First-principles data

* excess helium atom in a-Ta36Si14N50, in one cell, at the highest saddle of the easiest endless path, with nearby atoms Si 1.85, N 1.93, N 2.03, Si 2.11, Ta 2.63, Ta 2.69 Å away: r2SCAN meta-GGA (remark: a learned potential made the glass) q_Bader(He) -0.10 e, approximate V̄_He per atom 6.1 Å3, maximum host-atom displacement (N atom) 0.40 angstrom
* glassy SiO_x at x = 1.75 (Si40O70 structural model), one He atom, static structure, most stable location in one simulation box, center-to-nearest-atom distance in undisturbed glass: 3.16 Å, shortest contact: He···O 3.15 Å: r2SCAN+rVV10 (remark: the glass is a bond-switching model) q_Bader(He) -0.01 e, maximum displacement magnitude among the glass matrix atoms 0.02 angstrom, glass strain energy 0.00 eV
* cubic Mo3Si in Pm-3n, one He atom captured by the Mo monovacancy, He adjacent to 2 Mo and 4 Si: r2SCAN meta-GGA He Bader charge -0.10 e, Bader atomic volume of helium 5.0 Å3
* excess helium atom in a-Ti35Al15N50, in one cell, at the highest saddle of the easiest endless path, with nearby atoms Ti 1.81, Ti 1.93, N 2.02, N 2.08 Å away: r2SCAN meta-GGA (remark: a learned potential made the glass) q_Bader(He) -0.08 e, approximate V̄_He per atom 6.7 Å3, ΔM on He incorporation 0.03 Bohr magnetons, maximum host-atom displacement (N atom) 0.31 angstrom